First-principles data

| Compound | Case | Method | Shortest bond of Y (at its best place at the wall) [Å] | Bader charge of Y (at its best place at the wall) [e] | Shortest bond of Y (in its preferred domain) [Å] | Bader charge of Y (in its preferred domain) [e] |
|---|---|---|---|---|---|---|
| Y in place of Hf at the head-to-tail 90° domain wall on (011) in polar orthorhombic (Pca21) HfO2 | a twin that exchanges b and c, by the operation (a,c,b), charge -1, defect at (0, 0, 0) of the non-polar parent's cell, one defect per 74 Å² of wall | r²SCAN+rVV10 | 2.14 | 2.25 | 2.14 | 2.24 |